First-principles data

NiSi2 (space group Fm-3m), C trapped at a vacancy of Ni, C next to 4 Si by r2SCAN => shortest C-Si interatomic distance 1.82 angstrom, d(C–V_Ni) with the vacancy at the nearest ideal Ni site 1.05 angstrom
nickel monosilicide (space group Pnma), Pt-C pair (Pt on Ni's site and C off-centre on a vacant Ni site), MnP structure type, 96-site cell, separated by 3.37 Å (2.69 Å between the unrelaxed lattice sites), 1 common host neighbour(s), C with 4 Si and 1 Ni neighbours by r2SCAN => shortest C-Si interatomic distance 1.89 angstrom, displacement of C from the ideal lattice site 0.93 angstrom